Calculated properties

At the GGA-PBE level, the (010) face of orthorhombic Ni2GaAs (nickel gallium arsenide) (Pmc21, no. 26) (11.6 Å film) shows a nearest-neighbor distance averaged over all atoms of 2.340 Å, a film thickness (nucleus to nucleus) of 9.909 Å and a minimum distance between any two atoms of 2.252 Å.
At the DFT-LDA level, α-molybdenum disilicide (001) (I4/mmm, no. 139) (3.9 Å film) shows a nearest-neighbor distance averaged over all atoms of 2.463 Å, a film thickness (nucleus to nucleus) of 2.419 Å and a minimum distance between any two atoms of 2.419 Å.
At the r2SCAN meta-GGA level, anticotunnite cesium selenide (001) (16.0 Å film) shows a nearest-neighbor distance averaged over all atoms of 3.533 Å, a film thickness (nucleus to nucleus) of 14.58 Å and a minimum distance between any two atoms of 3.466 Å.
According to GGA-PBEsol, the (010) face of monoclinic Ba2LaNbO6 (barium lanthanum niobium oxide) (C2/m, no. 12) (12.1 Å film) has a nearest-neighbor distance averaged over all atoms of 2.152 Å, a film thickness (nucleus to nucleus) of 11.32 Å and a minimum distance between any two atoms of 1.825 Å.
At the GGA-PBEsol level, the (100) face of monoclinic Co2Al3 intermetallic (C2/m, no. 12) (11.1 Å film) shows a nearest-neighbor distance averaged over all atoms of 2.374 Å, a film thickness (nucleus to nucleus) of 9.633 Å and a minimum distance between any two atoms of 2.333 Å.
According to GGA-PBEsol, a (110) film of GaSb (about 9 Å thick, with Bi for the outermost Sb) has a nearest-neighbor distance averaged over all atoms of 2.653 Å, a geometric thickness (center to center of the outermost atoms) of 7.316 Å and a first-neighbor distance from a substitutional site to the film's host atoms of 2.695 Å.
According to GGA-PBEsol, orthorhombic Br2 F2 Li1 Sb1 (100) (Pmn21, no. 31) (5.9 Å film) has a nearest-neighbor distance averaged over all atoms of 2.171 Å, a film thickness (nucleus to nucleus) of 5.981 Å and a minimum distance between any two atoms of 1.864 Å.
At the GGA-PBEsol level, a slab model of the (100) surface of ordered TiSi0.5Ge0.5 (about 7 Å thick (on the ordered crystal's own axes), with Nb for the outermost Ti) shows a nearest-neighbor distance averaged over all atoms of 2.481 Å, a geometric thickness (center to center of the outermost atoms) of 5.948 Å and a first-neighbor distance from a substitutional site to the film's host atoms of 2.480 Å.
According to r2SCAN meta-GGA, the (010) face of monoclinic barium pernitride (BaN2) (C2/c, no. 15) (6.5 Å film) has a nearest-neighbor distance averaged over all atoms of 1.698 Å, a film thickness (nucleus to nucleus) of 5.183 Å and a minimum distance between any two atoms of 1.195 Å.
According to GGA-PBEsol, dhcp palladium (10-10) (7.1 Å film) has a nearest-neighbor distance averaged over all atoms of 2.684 Å, a film thickness (nucleus to nucleus) of 5.685 Å and a minimum distance between any two atoms of 2.678 Å.
At the GGA-PBEsol level, rhombohedral ordered Sc0.5In0.5N (10-10) (R-3m, no. 166) (5.6 Å film) shows a nearest-neighbor distance averaged over all atoms of 2.085 Å, a film thickness (nucleus to nucleus) of 4.411 Å and a minimum distance between any two atoms of 1.991 Å.
At the rev-vdW-DF2 level, a two-dimensional crystal of rhombohedral Ge1 Pb1 Sn1 Te4 (R3m, no. 160) (2 layers) shows a nearest-neighbor distance averaged over all atoms of 2.985 Å, a geometric thickness (center to center of the outermost atoms) of 24.99 Å and an avg. interlayer spacing of 13.80 Å.
At the GGA-PBEsol level, the (100) face of orthorhombic AgCu2Sn intermetallic (Pmn21, no. 31) (8.9 Å film) shows a nearest-neighbor distance averaged over all atoms of 2.655 Å, a film thickness (nucleus to nucleus) of 6.927 Å and a minimum distance between any two atoms of 2.597 Å.
At the PBE+D3(BJ) level, a two-dimensional crystal of tetragonal I2 Li4 O1 (I4/mmm, no. 139) (1 layer) shows a nearest-neighbor distance averaged over all atoms of 2.180 Å, a geometric thickness (center to center of the outermost atoms) of 4.780 Å and a cell length a of 3.985 Å.
At the GGA-PBEsol level, monoclinic Al1 B1 P2 (010) (Cm, no. 8) (8.3 Å film) shows a nearest-neighbor distance averaged over all atoms of 2.010 Å, a film thickness (nucleus to nucleus) of 7.602 Å and a minimum distance between any two atoms of 1.811 Å.
At the GGA-PBEsol level, monoclinic Ge1 Ir1 Pt1 Si1 (010) (P21/m, no. 11) (3.6 Å film) shows a nearest-neighbor distance averaged over all atoms of 2.353 Å, a film thickness (nucleus to nucleus) of 3.003 Å and a minimum distance between any two atoms of 2.312 Å.
According to PBE+D3(BJ), a two-dimensional crystal of β-gallium(II) sulfide (2 layers) has a nearest-neighbor distance averaged over all atoms of 2.342 Å, a geometric thickness (center to center of the outermost atoms) of 12.36 Å and an avg. interlayer spacing of 7.728 Å.
At the GGA-PBE level, D019 MoCo3 (0001) (4.1 Å film) shows a nearest-neighbor distance averaged over all atoms of 2.403 Å, a film thickness (nucleus to nucleus) of 1.979 Å and a minimum distance between any two atoms of 2.403 Å.
At the GGA-PBEsol level, the (11-20) face of hexagonal SrGaAl intermetallic (P-6m2, no. 187) (10.9 Å film) shows a nearest-neighbor distance averaged over all atoms of 2.829 Å, a film thickness (nucleus to nucleus) of 8.956 Å and a minimum distance between any two atoms of 2.512 Å.
According to GGA-PBE, the (101) face of tetragonal HfWO4 (hafnium tungsten oxide) (P4/mmm, no. 123) (8.7 Å film) has a nearest-neighbor distance averaged over all atoms of 2.078 Å, a film thickness (nucleus to nucleus) of 7.643 Å and a minimum distance between any two atoms of 1.938 Å.
At the GGA-PBEsol level, the (100) face of monoclinic WCrSi4 (tungsten chromium silicide) (C2/m, no. 12) (7.7 Å film) (remark: doubtful) shows a nearest-neighbor distance averaged over all atoms of 2.471 Å, a film thickness (nucleus to nucleus) of 6.189 Å and a minimum distance between any two atoms of 2.423 Å.
At the GGA-PBEsol level, a slab model of the (001) surface of nickel monosilicide (NiSi) (about 8 Å thick, with Pt for the outermost Ni) shows a nearest-neighbor distance averaged over all atoms of 2.287 Å, a geometric thickness (center to center of the outermost atoms) of 7.530 Å and a first-neighbor distance from a substitutional site to the film's host atoms of 2.387 Å.
According to GGA-PBE, the (110) surface of MgCd (Pmma) (5.5 Å film) has a nearest-neighbor distance averaged over all atoms of 2.963 Å, a film thickness (nucleus to nucleus) of 3.019 Å and a minimum distance between any two atoms of 2.961 Å.
According to r2SCAN meta-GGA, a two-dimensional crystal of ordered GaSe0.625Te0.125S0.25 has a nearest-neighbor distance averaged over all atoms of 2.422 Å, a geometric thickness (center to center of the outermost atoms) of 5.150 Å, a cell length a of 3.767 Å, a cell length b of 13.00 Å, an average distance between S and its 3 nearest neighbours of 2.357 Å and an average distance between Te and its 3 nearest neighbours of 2.627 Å.